{"compound": "ScCo2Ga3", "space_group": "P6/mmm", "method": "r²SCAN", "C_abs/V of a small sphere in water (400–700 nm) [μm²/μm³]": 14, "C_abs/V of a small sphere in water (700–1350 nm) [μm²/μm³]": 5.7}
{"compound": "orthorhombic scandium palladium phosphide Sc2Pd8P", "space_group": "#71", "method": "r²SCAN", "C_abs/V of a small sphere in water (400–700 nm) [μm²/μm³]": 13, "C_abs/V of a small sphere in water (700–1350 nm) [μm²/μm³]": 5.5}
{"compound": "orthorhombic Na2CoGeO4", "space_group": "#31", "method": "r2SCAN+U", "density-of-states mass of conduction electrons [m_e]": 0.42, "N_C (300 K) [cm^-3]": 6.9e+18, "energy offset of the next same-spin conduction band [eV]": 1.45, "hole mass [m_e]": 17, "DOS effective mass m*_DOS (holes) [m_e]": 13, "effective valence band density of states (300 K) [cm^-3]": 1.2e+21}
{"compound": "monoclinic lanthanum iridium platinum selenide La4IrPtSe2", "space_group": "#10", "method": "r2SCAN+rVV10", "N(E_F) [per eV per atom]": 0.70}
{"compound": "monoclinic NH4PO2N2H4", "space_group": "#14", "method": "r2SCAN+rVV10", "second-order elastic constant C46 [GPa]": -1.4}
{"compound": "monoclinic Pd7Pt3 intermetallic", "space_group": "#12", "method": "r²SCAN", "Pd 4d partial density of states at the Fermi level per eV per Pd atom": 1.34, "Pt 5d partial density of states at the Fermi level per eV per Pt atom": 1.51}
{"compound": "triclinic Ni2CoSbO6", "space_group": "#1", "method": "HSE", "calculated electronic band gap [eV]": 2.30}
{"compound": "Sc5Bi3", "space_group": "P63/mcm", "method": "r²SCAN", "plasma energy [eV]": 2.14, "rms Fermi velocity ⟨v_F²⟩^(1/2) [×10⁵ m/s]": 2.64, "ρ_0λ product [×10⁻¹⁶ Ω m²]": 31.1, "ω_p,min [eV]": 1.82, "highest plasma frequency ω_p in any direction [eV]": 2.67, "ρ_0λ along the best axis [×10⁻¹⁶ Ω m²]": 21.2}
{"compound": "monoclinic C11H17NO4", "space_group": "#9", "method": "r2SCAN+rVV10", "principal EFG component V_zz at the N site [×10²¹ V/m²]": -8.82, "nitrogen electric field gradient (EFG) asymmetry parameter": 0.24, "N quadrupolar coupling magnitude [MHz]": 4.36, "highest NQR transition frequency for N [MHz]": 3.54}
{"compound": "Rb2KCeBr6", "space_group": "P21/c", "method": "r2SCAN+U", "magnetization [T]": 0.029}
{"compound": "hexagonal CsCmO2", "space_group": "#194", "method": "r²SCAN", "O 2p orbital occupancy per atom": 5.0, "occupied O 2p band centre relative to the VBM [eV]": -2.39}
{"compound": "tetragonal yttrium copper silicide YCuSi", "space_group": "#109", "method": "r²SCAN", "principal EFG component V_zz at the Si site [×10²¹ V/m²]": 1.02, "silicon electric field gradient (EFG) asymmetry parameter": 0.94}
{"compound": "orthorhombic Hf4IrPt3 intermetallic", "space_group": "#25", "method": "r²SCAN", "elastic shear modulus [GPa]": 52.8, "Young's modulus E [GPa]": 145, "negative ratio of transverse to axial strain": 0.37, "density [g/cm³]": 16.7, "bulk modulus (K) [GPa]": 187, "universal anisotropy index (5G_V/G_R + K_V/K_R − 6)": 2.6}
{"compound": "orthorhombic scandium hafnium nickel silicide Sc2HfNi4Si4", "space_group": "#71", "method": "r²SCAN", "second-order elastic constant C44 [GPa]": 103, "second-order elastic constant C55 [GPa]": 108, "second-order elastic constant C66 [GPa]": 120}
{"compound": "C17H12BrClN2O", "space_group": "P-1", "method": "r2SCAN+rVV10", "C 2p orbital occupancy per atom": 2.8, "occupied C 2p band centre relative to the VBM [eV]": -5.08, "H 1s orbital occupancy per atom": 0.7, "occupied H 1s band centre relative to the VBM [eV]": -6.05, "O 2p orbital occupancy per atom": 4.6, "occupied O 2p band centre relative to the VBM [eV]": -3.61}
{"compound": "monoclinic K2SiO3", "space_group": "#14", "method": "r²SCAN", "⟨V_Bader⟩(K) [Å³]": 20.1, "⟨V_Bader⟩(Si) [Å³]": 2.9, "⟨V_Bader⟩(O) [Å³]": 18.6}